First-principles data

crystal; symmetry; system; functional; remark; result
the reaction AlH3(N(CH3)3)* → AlH3* + N(CH3)3* on Al-terminated Al3Ta(110) precovered with 17.2 Al per nm²; -; 1.4 nm² cell; harmonic transition-state theory on optB88-vdW//rev-vdW-DF2; "the same calculation in rev-vdW-DF2 missed its lab check on clean surfaces' barriers; may be too fast, as any rise to the separated fragments isn't counted"; "log10 of the forward rate constant in s⁻¹ (200 °C) 5.8; log10 of the forward rate constant in s⁻¹ (300 °C) 7.1; log10 of the forward rate constant in s⁻¹ (400 °C) 8.0; log10 of the reaction probability per collision from the gas (300 °C) -4.5"
pristine monoclinic HfO2(001); -; "Cl atom (in ClF; bonded to F, and to O of the surface) of reacted ClF3 (split into ClF (on O) and 2 × F (on Hf)), coverage 0.95 × 10¹⁴ cm⁻²"; HSE06 ΔSCF on r2SCAN+rVV10 geometries; "not checked against measurements; the surface is metastable, as it has a lower form; other products may be lower; less sure, as electrons probably drifted into a level that the hole pulls down"; core-level Cl 2p3/2 binding-energy shift (relative to Cl bonded to 3 F in gaseous ClF3) -3.32 eV
reaction Al(iPr-amd)Cl2* → Al(iPr-amd)Cl* + Cl* on Al/Cu-terminated θ-CuAl2(101); -; iPr-amd: N,N'-diisopropylacetamidinate; RPBE//rev-vdW-DF2; -; energy of the transition state relative to the gas-phase reactant 0.87 eV
baddeleyite (ZrO2); -; Nb_Zr-Si_Zr associate, global-minimum configuration found for each charge state; DD-r2SCAN; "the supercell may bias an open shell's anisotropy; not checked against measurements"; "lowest principal value of the elastic dipole (positive if it expands the crystal) (charge 0) -23.1 eV; middle principal value of the elastic dipole (positive if it expands the crystal) (charge 0) 3.3 eV; highest principal value of the elastic dipole (positive if it expands the crystal) (charge 0) 4.5 eV"
GaInZnO4; R3m, #160; Nb_Ga, ordered model, q = +2, n_def = 1×10²⁰ cm⁻³, without phonon-carrier scattering; r2SCAN + T-matrix and Boltzmann transport; "this method missed its lab check on dopants that give free carriers; the defect's scattering is probably a little low; the real, disordered material conducts heat much less well"; mean phonon-defect scattering rate (1.5 THz) 1.1 ns⁻¹
reaction Ru(cymene)(tmm)* → Ru(CH2C(CH)CH2)(cymene)* + H* on Ru(0001) precovered with 5.0 O per nm²; -; 1.59 nm² cell, cymene: p-cymene, tmm: trimethylenemethane; harmonic transition-state theory on optB88-vdW//rev-vdW-DF2; "the same calculation in rev-vdW-DF2 missed its lab check on clean surfaces' barriers; the barrier may be too low, as DFT didn't follow the whole path; may be too fast, as any rise to the separated fragments isn't counted"; "log10 of the forward rate constant in s⁻¹ (200 °C) 8.2; log10 of the forward rate constant in s⁻¹ (300 °C) 9.1; log10 of the forward rate constant in s⁻¹ (400 °C) 9.8"
bond cleavage in SiH3SiHSiH3* to yield SiH3SiH* and SiH3* on the Si-terminated HfSi(210) slab (bulk cell with b < c < a); -; -; harmonic transition-state theory on optB88-vdW//rev-vdW-DF2; "the same calculation in rev-vdW-DF2 missed its lab check on barriers; an adsorbate has partly split"; log10 of the backward rate constant in s⁻¹ (300 °C, per site at unit coverages) 7.9
P on Ge's site with added H near the interface of pseudomorphic Si0.5Ge0.5 on Si(001); -; 3.5 Å from interface 1 on the Si0.5Ge0.5 side; HSE06; "one site in one model; the passivant doesn't stay bonded at the defect; not checked against measurements"; "binding energy (positive if bound) relative to a free H atom (Fermi level at the VBM of Si0.5Ge0.5) 0.93 eV; binding energy (positive if bound) relative to a free H atom (Fermi level at mid-gap of Si0.5Ge0.5) 1.29 eV; binding energy (positive if bound) relative to a free H atom (Fermi level at the CBM of Si0.5Ge0.5) 1.66 eV"
4H-SiC; P63mc, #186; Os_Si, 4H phase, q = 0, Si lattice site with 4 Si–C distances of 1.89–1.90 Å; r2SCAN; such values missed their lab check; "initial-state C 1s binding-energy shift from the perfect crystal (one atom 2.0 Å from the defect's centre, the lower in value of 2 sorts there) 0.20 eV; initial-state C 1s binding-energy shift from the perfect crystal (mean over 3 atoms 2.0 Å from the defect's centre, the higher in value of 2 sorts there) 0.36 eV"
InMe3 adsorbed on diamond(111), with one H on each top C atom; -; coverage 1.14 per nm², intact; ωB97M-V//r2SCAN+rVV10; not checked against measurements; adsorption energy (negative if bound) -0.59 eV
bare h-La2O3(0001); -; F atom (bonded to 2 La of the surface) of reacted ClF3 (split into ClF (on La) and 2 × F (on La)), coverage 0.83 × 10¹⁴ cm⁻²; r2SCAN on r2SCAN+rVV10 geometries; "other products may be lower; a little less sure, as it converged slowly"; "Bader charge of F (with the core hole, counting its charge) -0.03 e; adsorbate's gain of Bader electrons with the core hole (which overstates the charge transfer) 0.19"
clean W(110) surface; -; "band of the rock of CH2 bonded to C and Ru (mixed with the rock of CH3 bonded to C; C-C stretch of CH3 bonded to C; the higher in wavenumber of 2 such; one mode per cell) at the reacting site after the step Ru(dmbd)(CO)3 → Ru(dmbd)(CO)2* + CO* (dmbd = 2,3-dimethylbutadiene), slab model with a cell area of 1.1 nm²"; PBEsol; "such values missed their lab check in r2SCAN+rVV10; the product may have lower forms"; harmonic wavenumber 1162 cm-1
ordered Ga0.875Al0.125As; F-43m, #216; La_Al, ordered compound, μi set to the pure elements; HSE06; "a hybrid suits this metal reservoir poorly; not checked against measurements"; "formation energy with Fermi level in mid gap 0.67 eV; most stable charge with Fermi level in mid gap 0.00 e; formation energy with Fermi level at valence band top (charge 0) 0.67 eV"
entrance-channel complex of the gas-phase Ti(NH2)3Br + NH3 → Ti(NH2)4 + HBr protolysis; -; singlet spin state; PW6B95-D3(BJ)//ωB97X-D3(BJ); not checked against measurements; enthalpy at 298 K relative to the separated reactants -37.8 kJ/mol
a-GaZnO (Ga:Zn = 1:2); -; "O atom (bonded to 1 Ga and 3 Zn; 3.37 Å from the defect) at interstitial H (charge -1; as a hydroxyl; nearest metals Ga at 2.3 Å, Zn at 2.4 Å, Zn at 2.6 Å, Zn at 2.7 Å and Zn at 3.0 Å)"; LAK on r2SCAN geometries; "such values missed their lab check; a learned potential made the glass; metals trap two of the electrons, and in HSE06 such forms are almost never as stable as charge +1; includes a lasting rearrangement of the glass"; quadrupole coupling C_Q of ¹⁷O -3.15 MHz
a-InGaO (In:Ga = 2:1); -; "Ga atom (bonded to 4 O; 3.25 Å from the defect) at an O vacancy holding two H (charge +2; as one H on metal and a hydroxyl; the missing O was bonded to 2 In and 2 Ga; nearest metals Ga at 1.8 Å, Ga at 1.9 Å, In at 2.7 Å, In at 3.2 Å and Ga at 3.5 Å)"; r2SCAN; "such values missed their lab check; a learned potential made the glass; includes a lasting rearrangement of the glass"; "quadrupole coupling C_Q of ⁷¹Ga 18.6 MHz; field-gradient asymmetry η 0.39"